Simulation summary

Crystal & Space group & System & Method & Remark & Result \\
\hline
diamond-cubic Ge & Fd-3m & S on Ge's site, charge +1, 1 unpaired electron, no free-carrier scattering & HSE06 (partly with r2SCAN force constants) + T-matrix and Boltzmann transport & the same calculation in r2SCAN missed its lab check on dopants that give free carriers; leaves out scattering by the defect's spin or reorientation; from a small supercell, whose images affect the defect strongly & κ_L at 300 K with 1 × 10¹⁷ defects/cm³ 66.3 W m-1 K-1; lattice thermal conductivity at 300 K for a defect concentration of 1 × 10¹⁸ cm⁻³ 65.1 W m-1 K-1; lattice thermal conductivity (LTC) with 1 × 10^19 defects/cm^3 at T = 300 K 56.7 W m-1 K-1; lattice thermal conductivity at 300 K for a defect concentration of 1 × 10²⁰ cm⁻³ 33.3 W m-1 K-1; κ_L at 300 K with 1 × 10²¹ defects/cm³ 11.7 W m-1 K-1 \\
corundum-type gallium(III) oxide & - & zirconium at the gallium position, direction-averaged, q = +1, n_def = 1e20 cm⁻³, carrier-phonon scattering not included & HSE06 (partly with r2SCAN force constants) + T-matrix and Boltzmann transport & the same calculation in r2SCAN missed its lab check on dopants that give free carriers; the defect's scattering is probably a little low & lattice thermal conductivity at 300 K with defect scattering from force-constant changes only 13.9 W m-1 K-1 \\
3C-silicon carbide & - & iron at the carbon position, defect charge +1, 1 unpaired spin, Fe shifted off its lattice site, akin to an interstitial-vacancy complex, no phonon scattering by electrons or holes & PBEsol (partly with r2SCAN force constants) + T-matrix and Boltzmann transport & the same calculation in r2SCAN missed its lab check on dopants that give free carriers; the defect's scattering is probably a little low; leaves out scattering by the defect's spin or reorientation; may not be converged in the phonon mesh; from a small supercell, whose images affect the defect strongly; rough, as it relaxed to another structure than r2SCAN's; that move may be an artifact of one k-point; sensitive to a small gap between the defect's levels & κ_L at 300 K with 1 × 10¹⁷ defects/cm³ 479 W m-1 K-1; lattice thermal conductivity at 300 K for a defect concentration of 1 × 10¹⁸ cm⁻³ 453 W m-1 K-1; lattice thermal conductivity (LTC) with 1 × 10^19 defects/cm^3 at T = 300 K 329 W m-1 K-1; lattice thermal conductivity at 300 K for a defect concentration of 1 × 10²⁰ cm⁻³ 151 W m-1 K-1 \\
AlN (aluminum nitride) & - & antimony at the aluminum position, defect charge -2, concentration 1e20 cm⁻³, carrier-phonon scattering not included & HSE06 (partly with r2SCAN force constants) + T-matrix and Boltzmann transport & the same calculation in r2SCAN missed its lab check on dopants that give free carriers; the defect's scattering is probably a little low; from a small supercell, whose images affect the defect strongly & lattice thermal conductivity perpendicular to the c axis at 300 K 77.9 W m-1 K-1; lattice contribution to the thermal conductivity in the c direction at 300 K 86.7 W m-1 K-1 \\
alpha-aluminum oxide & R-3c, #167 & manganese at the aluminum position, q = +1, 3 unpaired e⁻, directional avg., excl. free-carrier scattering & PBEsol (partly with r2SCAN force constants) + T-matrix and Boltzmann transport & the same calculation in r2SCAN missed its lab check on dopants that give free carriers; the defect's scattering is probably a little low; leaves out scattering by the defect's spin or reorientation & κ_L at 300 K with 1 × 10¹⁷ defects/cm³ 36.5 W m-1 K-1; lattice thermal conductivity at 300 K for a defect concentration of 1 × 10¹⁸ cm⁻³ 36.4 W m-1 K-1; lattice thermal conductivity (LTC) with 1 × 10^19 defects/cm^3 at T = 300 K 36.1 W m-1 K-1; lattice thermal conductivity at 300 K for a defect concentration of 1 × 10²⁰ cm⁻³ 33.4 W m-1 K-1; κ_L at 300 K with 1 × 10²¹ defects/cm³ 23.2 W m-1 K-1 \\
monoclinic HfO2 & P21/c & In on Hf's site, charge -1, no free-carrier scattering, 1e20 defects/cm³, axes a < b < c & HSE06 (partly with r2SCAN force constants) + T-matrix and Boltzmann transport & the same calculation in r2SCAN missed its lab check on dopants that give free carriers; the defect's scattering is probably a little low; the host's anharmonic force constants fit less well than usual & κ_ph (∥ a, 300 K) 12.8 W m-1 K-1; lattice thermal conductivity along the b axis at 300 K 13.6 W m-1 K-1; phonon thermal conductivity normal to the (001) plane at 300 K 10.9 W m-1 K-1 \\
GaN (gallium nitride) & - & mercury at the gallium position, direction-averaged, defect charge -1, carrier-phonon scattering not included & r2SCAN + T-matrix and Boltzmann transport & this method missed its lab check on dopants that give free carriers; the defect's scattering is probably a little low & κ_L at 300 K with 1 × 10¹⁷ defects/cm³ 238 W m-1 K-1; lattice thermal conductivity at 300 K for a defect concentration of 1 × 10¹⁸ cm⁻³ 225 W m-1 K-1; lattice thermal conductivity (LTC) with 1 × 10^19 defects/cm^3 at T = 300 K 182 W m-1 K-1; lattice thermal conductivity at 300 K for a defect concentration of 1 × 10²⁰ cm⁻³ 91.9 W m-1 K-1; κ_L at 300 K with 1 × 10²¹ defects/cm³ 27.6 W m-1 K-1 \\
MgO (magnesium oxide) & - & nickel at the magnesium position, defect charge +2, concentration 1e20 cm⁻³, carrier-phonon scattering not included & r2SCAN + T-matrix and Boltzmann transport & this method missed its lab check on dopants that give free carriers; the defect's scattering is probably a little low & lattice thermal conductivity at 300 K with defect scattering from force-constant changes only 45.4 W m-1 K-1 \\
ZnInGaO4 (indium gallium zinc oxide) & R3m, #160 & vanadium at the indium position, ordered cell, q = +2, no phonon-electron scattering, n_def = 1e20 cm⁻³, isotropic average & PBEsol (partly with r2SCAN force constants) + T-matrix and Boltzmann transport & the same calculation in r2SCAN missed its lab check on dopants that give free carriers; the change in the bonds probably reaches beyond the atoms calculated; the real, disordered material conducts heat much less well & phonon thermal conductivity at 300 K with the defect's mass mismatch but unchanged force constants 22.2 W m-1 K-1 \\
BN (boron nitride) & F-43m, #216 & nickel interstitial, neutral defects at 1e20 cm⁻³ & HSE06 (partly with r2SCAN force constants) + T-matrix and Boltzmann transport & the same calculation in r2SCAN missed its lab check & lattice thermal conductivity at 300 K with a boundary scattering length of 20 nm 51.3 W m-1 K-1; lattice thermal conductivity at 300 K with a boundary scattering length of 100 nm 109 W m-1 K-1; lattice thermal conductivity at 300 K with a boundary scattering length of 1000 nm 161 W m-1 K-1 \\
wurtzite beryllium oxide & - & hydrogen interstitial, defect charge -1, concentration 1e20 cm⁻³, carrier-phonon scattering not included & PBEsol (partly with r2SCAN force constants) + T-matrix and Boltzmann transport & the same calculation in r2SCAN missed its lab check on dopants that give free carriers; the defect's scattering is probably a little low & lattice thermal conductivity perpendicular to the c axis at 300 K 206 W m-1 K-1; lattice contribution to the thermal conductivity in the c direction at 300 K 216 W m-1 K-1 \\
C (carbon) & Fd-3m, #227 & sulfur substitutional, neutral defects at 1e20 cm⁻³ & r2SCAN + T-matrix and Boltzmann transport & this method missed its lab check & lattice thermal conductivity at 300 K with a boundary scattering length of 20 nm 56.8 W m-1 K-1; lattice thermal conductivity at 300 K with a boundary scattering length of 100 nm 132 W m-1 K-1; lattice thermal conductivity at 300 K with a boundary scattering length of 1000 nm 227 W m-1 K-1 \\
cubic indium(III) oxide & - & zinc at the indium position, In site with C2 symmetry, charge state -1, free-carrier scattering neglected & r2SCAN + T-matrix and Boltzmann transport & this method missed its lab check on dopants that give free carriers; the defect's scattering is probably a little low & κ_L at 300 K with 1 × 10¹⁷ defects/cm³ 13.4 W m-1 K-1; lattice thermal conductivity at 300 K for a defect concentration of 1 × 10¹⁸ cm⁻³ 13.4 W m-1 K-1; lattice thermal conductivity (LTC) with 1 × 10^19 defects/cm^3 at T = 300 K 13.4 W m-1 K-1; lattice thermal conductivity at 300 K for a defect concentration of 1 × 10²⁰ cm⁻³ 12.8 W m-1 K-1; κ_L at 300 K with 1 × 10²¹ defects/cm³ 9.97 W m-1 K-1 \\
zinc-blende InP & F-43m & Sb on In's site, neutral, 1e20 defects/cm³ & HSE06 (partly with r2SCAN force constants) + T-matrix and Boltzmann transport & the same calculation in r2SCAN missed its lab check; from a small supercell, whose images affect the defect strongly; the force constants are rough & phonon thermal conductivity at 300 K with the defect's mass mismatch but unchanged force constants 70.6 W m-1 K-1; lattice thermal conductivity at 300 K with defect scattering from force-constant changes only 18.4 W m-1 K-1 \\
Si (silicon) & - & arsenic interstitial, charge state +1, free-carrier scattering neglected & r2SCAN + T-matrix and Boltzmann transport & this method missed its lab check on dopants that give free carriers; rough, as it's largely extrapolated to long waves & κ_L at 300 K with 1 × 10²¹ defects/cm³ 18.8 W m-1 K-1 \\
zinc-blende GaAs & F-43m & C on As's site, charge -1, no free-carrier scattering & PBEsol (partly with r2SCAN force constants) + T-matrix and Boltzmann transport & the same calculation in r2SCAN missed its lab check on dopants that give free carriers; the defect's scattering is probably a little low & κ_L at 300 K with 1 × 10¹⁷ defects/cm³ 35.9 W m-1 K-1; lattice thermal conductivity at 300 K for a defect concentration of 1 × 10¹⁸ cm⁻³ 35.8 W m-1 K-1; lattice thermal conductivity (LTC) with 1 × 10^19 defects/cm^3 at T = 300 K 34.3 W m-1 K-1; lattice thermal conductivity at 300 K for a defect concentration of 1 × 10²⁰ cm⁻³ 26.7 W m-1 K-1; κ_L at 300 K with 1 × 10²¹ defects/cm³ 13.6 W m-1 K-1 \\